Simulation summary

Q: What does DFT-PBEsol give for ZrAgZn2 in P4/mmm (remark: doubtful)?
A: The average Fermi velocity is 3.436 10⁵ m/s.

Task: estimate the PET-OMAD-S (machine-learned potential) result for TaNbRu2 in P4/mmm.
Answer: average volume per atom 15.6 Å³/atom